Computed values

formula, case, theory, remark, molybdenum solute magnetic moment [μ_B]
fcc Cu with Mo at its Σ27 (115)[1-10] symmetric tilt grain boundary, "substituted for Cu, areal solute concentration 1.0 atoms/nm²", GGA-PBEsol, may depend on the cell's size; the functionals differ on the solute's moment, 0.00